hexagonal La$_2$O$_3$ (P-3m1, #164), Zr-F pair (Zr$_{La}$–F$_{O}$), charge -1, spin 1/2, on the O site with 6 La at a mean 2.73 Å, about C1 symmetry, nucleus: Zr with 5 O at 2.05 to 2.20 Å, part of the defect, 4.22 Å from the atom with the most spin by DD-PBE0 on HSE06 geometries (remark: the cell is far too small for this state; the isotropic part lacks core polarization) -> axial ⁹¹Zr hyperfine coupling b (A∥ = a + 2b) -1.05 MHz
overall reaction WO$_2$Cl$_2$(g) + 3 H$_2$(g) → W(s) + 2 HCl(g) + 2 H$_2$O(g) by CCSD(T) with measured sublimation enthalpies -> reaction enthalpy at 298 K 0.42 eV
α-cristobalite SiO$_2$(101) surface with 4.9 single silanol groups per nm², band of the O-H stretch of hydrogen-bonded OH bonded to Si (one mode per cell) at the reacting site after the step O-Ru(C5H5)* + H2O + H2O → O-Ru(OH)* + CpH + H2O (earlier: RuCp2 binds at O-H and loses Cp as CpH), 1.6 nm² surface cell by GGA-PBEsol (remark: the product may have lower forms) -> mean length of the stretching bonds 1.015 Å
a P vacancy near the interface of Al2O3 on In-terminated InP(001), 7.9 Å into the InP from interface 2, the lower cation-terminated (001) face of InP against Al2O3, at a site bonded to 4 In by r²SCAN (remark: one site in one model; the same calculation in HSE06 missed its lab check) -> effective correlation energy U (charge +2) -0.28 eV, effective correlation energy U (charge +1) 0.93 eV, effective correlation energy U (charge 0) -0.18 eV, effective correlation energy U (charge -1) 0.84 eV